At the r²SCAN+rVV10 level, amorphous GeAsSe (atomic ratio Ge:As:Se = 25:25:50) (remark: a learned potential made the glass) shows a density of 4.519 g/cm³, a Young's modulus of 21.5 GPa, a mean coordination of 2.75 and a formation energy of -0.103 eV/atom.
At the a learned potential level, amorphous Ge–As–Te–Se (31 at.% Ge, 27 at.% As, 12.6 at.% Te and 29.4 at.% Se) shows a density of 4.691 g/cm³, a number density of 34.44 atoms/nm³ and a mean coordination of 2.926.
At the r²SCAN+rVV10 level, amorphous HfTaMgOx (Hf:Ta:Mg = 48:27:25) (remark: a learned potential made the glass) shows a density of 7.968 g/cm³, a Young's modulus of 126 GPa, a mean coordination of the cations of 5.86, a mean bond length of 2.056 Å and a formation energy of -3.38 eV/atom.
At the r²SCAN+rVV10 level, amorphous Sb38As25Se37 (remark: a learned potential made the glass) shows a density of 5.344 g/cm³, a Young's modulus of 24.5 GPa, a mean coordination of 2.74, a mean bond length of 2.646 Å and a formation energy of -0.0492 eV/atom.
At the r²SCAN+rVV10 level, amorphous Ba39Si38La23 oxide (remark: a learned potential made the glass) shows a density of 4.740 g/cm³, a Young's modulus of 54.2 GPa, a mean coordination of the cations of 5.93, a mean bond length of 2.411 Å and a formation energy of -3.32 eV/atom.
At the r²SCAN+rVV10 level, amorphous Hf83Sr9Si8 oxide (remark: a learned potential made the glass) shows a density of 8.416 g/cm³, a Young's modulus of 120 GPa, a mean coordination of the cations of 6.21, a mean bond length of 2.130 Å and a formation energy of -3.65 eV/atom.
According to a learned potential, amorphous Ge–Si–Te–Se (26 at.% Ge, 17 at.% Si, 22.2 at.% Te and 34.8 at.% Se) has a density of 4.225 g/cm³, a number density of 32.01 atoms/nm³ and a mean coordination of 2.876.
At the r²SCAN+rVV10 level, amorphous La80Zr20 oxynitride with 14% N (remark: a learned potential made the glass) shows a density of 6.026 g/cm³, a Young's modulus of 80.9 GPa, a mean coordination of the cations of 6.07, a mean bond length of 2.399 Å and a formation energy of -3.34 eV/atom.
At the r²SCAN+rVV10 level, amorphous HfZrTaNbOx (Hf:Zr:Ta:Nb = 38:24:21:17) (remark: a learned potential made the glass) shows a density of 7.335 g/cm³, a Young's modulus of 117 GPa, a mean coordination of the cations of 6.28, a mean bond length of 2.070 Å and a formation energy of -3.39 eV/atom.
According to r²SCAN+rVV10, amorphous BSiCaOx (B:Si:Ca = 57:24:19) (remark: a learned potential made the glass) has a density of 2.358 g/cm³, a Young's modulus of 50.9 GPa, a mean coordination of the cations of 3.99, a mean bond length of 1.756 Å and a formation energy of -2.80 eV/atom.
According to a learned potential, amorphous Ge–Si–Te–Se (37 at.% Ge, 13 at.% Si, 19 at.% Te and 31 at.% Se) has a density of 4.456 g/cm³, a number density of 33.86 atoms/nm³ and a mean coordination of 3.033.
At the r²SCAN+rVV10 level, amorphous Ta41Hf33Ge26 oxide (remark: a learned potential made the glass) shows a density of 7.124 g/cm³, a Young's modulus of 90.7 GPa, a mean coordination of the cations of 5.47, a mean bond length of 1.976 Å and a formation energy of -2.91 eV/atom.
At the r²SCAN+rVV10 level, amorphous SnGeInOx (Sn:Ge:In = 61:25:14) (remark: a learned potential made the glass) shows a density of 6.249 g/cm³, a Young's modulus of 117 GPa, a mean coordination of the cations of 5.61, a mean bond length of 2.031 Å and a formation energy of -1.74 eV/atom.
According to r²SCAN+rVV10, amorphous Nb47Hf45Al8 oxide (remark: a learned potential made the glass) has a density of 6.585 g/cm³, a Young's modulus of 116 GPa, a mean coordination of the cations of 6.03, a mean bond length of 2.031 Å and a formation energy of -3.25 eV/atom.
According to r²SCAN+rVV10, amorphous Sb–Se–S (10 at.% Sb, 63 at.% Se and 27 at.% S) (remark: a learned potential made the glass) has a density of 3.894 g/cm³, a Young's modulus of 12.5 GPa, a mean bond length of 2.366 Å and a formation energy of 0.0467 eV/atom.
According to r²SCAN+rVV10, amorphous Ga–Ge–Se (20 at.% Ga, 44 at.% Ge and 36 at.% Se) (remark: a learned potential made the glass) has a density of 4.955 g/cm³, a Young's modulus of 54.8 GPa, a mean coordination of 3.49, a mean bond length of 2.477 Å and a formation energy of -0.181 eV/atom.
At the r²SCAN+rVV10 level, amorphous MgAlSiOx (Mg:Al:Si = 38:31:31) (remark: a learned potential made the glass) shows a density of 2.841 g/cm³, a Young's modulus of 108 GPa, a mean coordination of the cations of 4.40, a mean bond length of 1.842 Å and a formation energy of -3.06 eV/atom.
At the r²SCAN+rVV10 level, amorphous Ge–Si–Te–S (31 at.% Ge, 9 at.% Si, 43 at.% Te and 17 at.% S) (remark: a learned potential made the glass) shows a density of 4.566 g/cm³, a Young's modulus of 22.4 GPa, a mean coordination of 2.79, a mean bond length of 2.531 Å and a formation energy of -0.0966 eV/atom.
At the r²SCAN+rVV10 level, amorphous AlNbHfOx (Al:Nb:Hf = 62:28:10) (remark: a learned potential made the glass) shows a density of 4.389 g/cm³, a Young's modulus of 123 GPa, a mean coordination of the cations of 5.07, a mean bond length of 1.893 Å and a formation energy of -3.13 eV/atom.
According to r²SCAN+rVV10, amorphous ZrAlHfOx (Zr:Al:Hf = 48:31:21) (remark: a learned potential made the glass) has a density of 5.747 g/cm³, a Young's modulus of 144 GPa, a mean coordination of the cations of 5.81, a mean bond length of 2.041 Å and a formation energy of -3.54 eV/atom.
At the r²SCAN+rVV10 level, amorphous Zn75Al25 oxide (remark: a learned potential made the glass) shows a density of 4.854 g/cm³, a Young's modulus of 92.1 GPa, a mean coordination of the cations of 4.15, a mean bond length of 1.932 Å and a formation energy of -2.03 eV/atom.
At the DFT (r2SCAN) level, amorphous Fe37B27Co26Cr10 (remark: a learned potential made the glass) shows a density of 7.404 g/cm³, a mean coordination of 12.0, a mean bond length of 2.411 Å and a formation energy of 0.0331 eV/atom.
At the r²SCAN+rVV10 level, amorphous Al-Hf-Zr-O-N (cation ratio Al:Hf:Zr = 41:36:23, N/(N+O) = 0.38) (remark: a learned potential made the glass) shows a density of 6.491 g/cm³, a Young's modulus of 157 GPa, a mean coordination of the cations of 5.30, a mean bond length of 2.041 Å and a formation energy of -2.70 eV/atom.
According to r²SCAN+rVV10, amorphous HfSiWOx (Hf:Si:W = 57:23:20) (remark: a learned potential made the glass) has a density of 6.608 g/cm³, a Young's modulus of 74.6 GPa, a mean coordination of the cations of 5.40, a mean bond length of 1.965 Å and a formation energy of -3.15 eV/atom.